First-principles data

DFT (PBEsol) predicts that the Si vacancy on Ru/Si-terminated CsCl-type RuSi(110) (ideal cut) (remark: not checked against measurements) has an effective formation energy (against the bulk, stoichiometric crystal at 300 °C) of 2.51 eV. rev-vdW-DF2 gives W substituting for one Ir atom at a depth of 0.8 Å in Si-terminated IrSi(011) (b < a < c setting) a height of W above the clean surface's top atoms of -0.85 Å, a displacement of W from the lattice site of 0.24 Å, a distance from W to the nearest Si of 2.49 Å, a distance from W to the nearest Ir of 2.63 Å, a Bader charge of W of 0.60 e and a largest displacement of a host atom of 0.40 Å. scalar-relativistic r2SCAN predicts that a single gas-phase pair of neutral Cr and Bi atoms (in the lowest electronic state located) has an energy of the next electron configuration found above the lowest (2.2 Å apart) of 0.88 eV and an energy of the next electron configuration found above the lowest (2.4 Å apart) of 0.69 eV. transition-state theory on ωB97M-V//r2SCAN+rVV10 gives the reaction N-H* + MoO2Cl2 → N-MoO2Cl* + HCl at a full inhibitor layer of 1,2,4-triazole (bound by triazole + NH2* → C2H2N3* + NH3; 3.4 per nm²) on amorphous Si3N4 with 4.3 NH2 and 4.3 NH per nm² (1.16 nm² cell, gas at 10 Pa) (remark: not checked against measurements; its edge-sharing tetrahedra may be unusually reactive; one patch of a glass that a learned potential made; other bonds change too; the slab has a lower form; with estimated vibrations) a log10 of the net rate per site in s⁻¹, ignoring competing reactions (250 °C) of -5.3, a log10 of the net rate per site in s⁻¹, ignoring competing reactions (400 °C) of -4.2 and a log10 of the net rate per site in s⁻¹, ignoring competing reactions (550 °C) of -3.5. LAK ΔSCF on r2SCAN geometries predicts that an added Al atom (bonded to 5 O at 1.83 to 2.06 Å; 2.4 Å into the amorphous HfO2 from the electrode's outer plane) at Al on Hf's site (2.4 Å into the amorphous HfO2 from the electrode's outer plane) in a stack of MIM capacitor with TiN(001) electrodes, amorphous HfO2 and amorphous SiO2 dielectrics and 1.7 added O per nm² (remark: atoms' shifts narrowly missed their lab check; one small model of the interface; includes a wider rearrangement of the stack; the oxide's binding energies are probably too high) has a core-level Al 2p binding energy (from the Fermi level, calibrated to one measured line) of 75.42 eV. hybrid DFT (HSE06) predicts that a Si dangling bond (backed by three Si, a model of the Pb1 centre) with added S near the interface of SiO2/Si(001) interface (0.7 angstroms inside the silicon from interface 2) (remark: one site in one model) has a net spin moment (charge state -1) of 0.00 μB, a length of the S atom's shortest bond, to Si (charge state -1) of 2.047 Å and an intrinsic atomic orbital (IAO) charge of the S atom (charge state -1) of -0.66 e. transition-state theory on r2SCAN+rVV10 gives a single Ir adatom on Ru(0001) (remark: this method missed its lab check on barriers) a rate per path of hopping in the easiest direction (25 °C) of 2000 s⁻¹, a rate per path of hopping in the easiest direction (100 °C) of 140000 s⁻¹, a rate per path of hopping in the easiest direction (250 °C) of 1.7e+07 s⁻¹ and a rate per path of hopping in the easiest direction (400 °C) of 2.5e+08 s⁻¹. DFT (r2SCAN) gives Se substituting for O (Se_{O}) in alpha-Al2O3 (R-3c) (remark: this charge state isn't settled) a distance from the Se atom to its nearest neighbour, O (charge +6) of 1.69 Å, a displacement of the Se atom from the lattice site (charge +6) of 1.25 Å, a distance from the Se atom to its nearest neighbour, O (charge +5) of 1.71 Å, a displacement of the Se atom from the lattice site (charge +5) of 1.25 Å, a distance from the Se atom to its nearest neighbour, O (charge +4) of 1.76 Å and a displacement of the Se atom from the lattice site (charge +4) of 1.25 Å. harmonic transition-state theory on RPBE//rev-vdW-DF2 predicts that dissociation of adsorbed cyclo[CH2CH2CH2CHCH] into cyclo[CH2CH2CHCHCH]* and H* on Al/Ni-terminated NiAl(110) (remark: the reactant is unbound in this method, so this means little) has a log10 of the forward rate constant in s⁻¹ (200 °C) of -2.2, a log10 of the forward rate constant in s⁻¹ (300 °C) of 0.2 and a log10 of the forward rate constant in s⁻¹ (400 °C) of 2.0. r2SCAN+rVV10 gives polar orthorhombic (Pca21) Hf0.5Zr0.5O2 with Mg on 6.25% of the cation sites and compensating vacancies on 3.12% of the O sites ((001) film at -2% biaxial strain, one quasi-random Hf15Zr15Mg2O62 cell, single domain, axis 1 the long one and 3 along the polarization as counted from fluorite) (remark: not checked against measurements) an elastic constant C11 of 392 GPa, an elastic constant C22 of 404 GPa, an elastic constant C33 of 423 GPa, an elastic constant C23 of 154 GPa, an elastic constant C13 of 119 GPa and an elastic constant C12 of 189 GPa. HSE06-D3(BJ)//r2SCAN+rVV10 gives the reaction GeH4 → GeH3* + H* (opening one of the surface's Si-Si bonds) on Si(100)-2×1:Cl, with a single Cl on every dimer atom (A = 1.18 nm² per cell) (remark: r2SCAN+rVV10 missed its lab check on barriers; an approximate top, which may be no true saddle) an activation barrier (from the adsorbed state) of 2.09 eV and a transition-state energy (relative to the separated reactants) of 1.90 eV. DFT (PBEsol) predicts that a single Mn atom adsorbed on Cu(111) (remark: the same calculation in r2SCAN+rVV10 missed its lab check on barriers) has a hopping diffusion barrier in the easiest direction of 0.030 eV. r2SCAN-D4//ωB97X-D3(BJ) gives the gas-phase dissociative ionization e⁻ + SiOF(OH) → SiO(OH) + F⁺ + 2 e⁻ (remark: not checked against measurements) a thermochemical threshold energy at 0 K of 23.69 eV. HSE06 on r2SCAN geometries predicts that InGaZnO4:Tl (R3m, 25% substitution on the In site, [Tl] = 3.1×10²¹ cm⁻³) (Ga and Zn ordered into separate layers, periodic impurities in the neutral charge state, lattice vectors from r2SCAN before doping, SOC off) (remark: not checked against measurements) has a number of free carriers per dopant in the host's bands of 0.00, a calculated band gap of the undoped host of 2.996 eV and a calculated gap between the doped cell's filled and empty bands (at the sampled k-points) of 2.711 eV. optB88-vdW//rev-vdW-DF2 predicts that the O-transfer step from adsorbed MoO2F to the Mo(111) surface, MoO2F* → MoOF* + O* (remark: the same calculation in rev-vdW-DF2 missed its lab check) has an activation barrier from the adsorbed reactant of 0.95 eV. PBEsol ΔSCF on r2SCAN+rVV10 geometries gives a surface O atom (bonded to H, and to F of the adsorbate; donating an H bond to O; 1.6 Å above the adsorbate-free surface's top heavy atom) beside reacted F2 (split into FHO (with OH from the slab, with no bond to the surface) and F (on Si)) on (0001) face of low quartz (α-SiO2), terminated by geminal silanols at 9.7 per nm² (θ = 0.70 nm⁻²) (remark: its lab check passed, but had no case like this; other products may be lower; less sure, as electrons probably drifted into a level that the hole pulls down) a core-level O 1s binding energy (from the vacuum level of the adsorbate-free surface, calibrated to one measured line) of 540.11 eV and a core-level O 1s binding-energy shift (relative to the substrate's own line) of 2.13 eV. HSE06 on r2SCAN geometries gives an O atom (bonded to 3 Ga; 2.62 Å from the defect) at an O vacancy holding two H (charge 0; as two H on metals; the missing O was bonded to 3 Ga; nearest metals Ga at 1.8 Å, Ga at 1.8 Å, Ga at 2.5 Å, Ga at 3.1 Å and Ga at 3.5 Å) in Ga2O3 (amorphous) (remark: such values missed their lab check; a learned potential made the glass) a quadrupole coupling C_Q of ¹⁷O of 5.74 MHz. scalar-relativistic r2SCAN predicts that an isolated pair of neutral Sc and Nb atoms (lowest electronic state found) has a highest occupied orbital energy (0.6 Å apart) of -4.75 eV, a highest occupied orbital energy (0.7 Å apart) of -4.53 eV, a highest occupied orbital energy (0.8 Å apart) of -5.89 eV, a highest occupied orbital energy (0.9 Å apart) of -5.29 eV, a highest occupied orbital energy (1 Å apart) of -4.44 eV and a highest occupied orbital energy (1.1 Å apart) of -4.08 eV. LAK on r2SCAN geometries predicts that an O atom (bonded to 1 In and 3 Zn at 1.87 to 2.27 Å) in amorphous indium zinc oxide with an atomic In:Zn ratio of 1:1 (no defects, quench #3) (remark: such values missed their lab check; a learned potential made the glass) has a quadrupole coupling C_Q of ¹⁷O of 2.84 MHz. ωB97X-D3(BJ) gives gaseous RuH(C2H5)(SiH3)Cp(CO) a dipole moment of 3.40 D. DFT (r2SCAN) gives an In atom (bonded to 5 O; 2.85 Å from the defect) at interstitial H (charge +1; as a hydroxyl; nearest metals Zn at 2.3 Å, Ga at 2.4 Å, Zn at 2.7 Å, In at 2.8 Å and Ga at 2.9 Å) in amorphous multicomponent oxide with In, Ga and Zn cations in a mole ratio of 3:1:2 (remark: such values missed their lab check, which had only other elements; a learned potential made the glass) a quadrupole coupling C_Q of ¹¹⁵In of -167 MHz and a field-gradient asymmetry η of 0.76. DFT (r2SCAN) predicts that an O atom (neighbours Zn at 1.92 Å (which has 4 O), In at 2.06 Å (6 O), In at 2.16 Å (6 O); 2.36 Å from the defect) at interstitial H (charge 0; as H on metal; nearest metals Zn at 1.7 Å, Ga at 2.1 Å, Ga at 2.6 Å, In at 2.9 Å and In at 3.3 Å) in melt-quenched amorphous InGaZnO4 (quench rate 3 K/ps) (remark: a learned potential made the glass; the structure isn't a minimum in HSE06; this form is never the stable one in HSE06) has an isotropic ¹⁷O hyperfine coupling of -48.0 MHz, a principal ¹⁷O hyperfine value (smallest in size) of -22.0 MHz, a principal ¹⁷O hyperfine value (middle in size) of -23.0 MHz and a principal ¹⁷O hyperfine value (largest in size) of -98.0 MHz. optB88-vdW//rev-vdW-DF2 gives TaH3Cp2 adsorbed on Si-terminated TaSi2(10-12) (remark: the same calculation in rev-vdW-DF2 missed its lab check) an adsorption energy (negative if bound) of -1.42 eV and a formation energy (against Ta(s), CH4(g) and H2(g)) of 9.42 eV. r2SCAN+rVV10 predicts that the Ge(100)-(2×1) surface bearing one OH and one H per Ge–Ge dimer (all OH on the same side of the row) plus adsorbed atomic fluorine (θ = 0.78 nm⁻²) (remark: not checked against measurements; a bond of the surface opens) has an adsorption energy (negative if bound) of -3.40 eV and an adsorption energy (against half a free F2 molecule) of -2.54 eV.